BaMgAg4In2 [R-3m] by r²SCAN → formation energy per atom -0.22 eV/atom
rhombohedral boron monosulfide by r2SCAN+rVV10 → formation energy per atom -0.49 eV/atom
intermetallic CaZnGa [P6$_3$/mmc] by r²SCAN → formation energy per atom -0.47 eV/atom
intermetallic CaZrIr$_2$ [P4/mmm] by r²SCAN → formation energy per atom -0.71 eV/atom